Simulation summary

We ran HSE06@PBE on the (11-20) surface of CdZnS2 in P3m1 (5.9 Å film) and found that its E$_{vac}$ − E$_{VBM}$ is 6.84 eV. We ran GGA-PBEsol on the (100) surface of GaAl2As3 in Imm2 (6.0 Å film) and found that its E$_{vac}$ − E$_{VBM}$ is 5.27 eV. When the (11$\bar{2}$0) facet of SrGeTeS$_{6}$ in P312, no. 149 (thickness t = 12.7 Å) is calculated with HSEsol (remark: doubtful: the cells may differ in a second way, such as a distortion that only some of them made, so their differences needn't come from the stated change), the E$_{vac}$ − E$_{VBM}$ is 7.01 eV. When a 2D slab of molybdenum ditelluride is calculated with SCAN, the E$_{vac}$ − E$_{VBM}$ is 4.99 eV. We ran r2SCAN+D3(BJ) on a 2D slab of t-barium tetrafluorostannate (2L) and found that its E$_{vac}$ − E$_{VBM}$ is 5.93 eV. When the (11$\bar{2}$0) facet of Al$_{2}$GaP$_{2}$As in P3m1, no. 156 (thickness t = 3.9 Å) is calculated with PBEsol+D3(BJ), the E$_{vac}$ − E$_{VBM}$ is 5.65 eV. We ran PBE+D3 on a 2D slab of In$_{2}$SeS in R3m, no. 160 (layer count 1) (remark: doubtful) and found that its E$_{vac}$ − E$_{VBM}$ is 6.43 eV. We ran GGA-PBE on the (001) surface of MgO in Fm-3m (4.2 Å film) and found that its E$_{vac}$ − E$_{VBM}$ is 5.28 eV. Experimentally, MgO (Fm-3m) has an ionisation energy of 9.1 eV (UPS). When the (11-20) surface of MgCdSe2 in R3m (4.3 Å film) is calculated with PBE+D3(BJ), the E$_{vac}$ − E$_{VBM}$ is 6.11 eV. When a 2D slab of PbSnS$_{2}$ in P2$_{1}$/m, no. 11 (2L) is calculated with rev-vdW-DF2, the E$_{vac}$ − E$_{VBM}$ is 4.05 eV. When the (110) facet of chalcopyrite silver gallium sulfide in I$\bar{4}$2d, no. 122 (thickness t = 10.0 Å) is calculated with r2SCAN+D4, the E$_{vac}$ − E$_{VBM}$ is 6.21 eV. When the (100) facet of polar orthorhombic zirconia (thickness t = 5.3 Å) is calculated with HSE06@PBE, the E$_{vac}$ − E$_{VBM}$ is 8.52 eV. We ran GGA-PBEsol on the (010) facet of PbZrS$_{3}$ in Pnma, no. 62 (thickness t = 5.6 Å) and found that its E$_{vac}$ − E$_{VBM}$ is 5.38 eV. We ran r2SCAN+D3(BJ) on a sheet of WMoS3Se in Cm (1 layer) (remark: doubtful) and found that its E$_{vac}$ − E$_{VBM}$ is 6.06 eV. When the (010) facet of MgCd$_{2}$Te$_{3}$ in Imm2, no. 44 (thickness t = 20.6 Å) is calculated with PBE+D3, the E$_{vac}$ − E$_{VBM}$ is 5.48 eV. When a sheet of MoSeTe in P-3m1 (1 layer) is calculated with RPBE (remark: doubtful), the E$_{vac}$ − E$_{VBM}$ is 4.63 eV.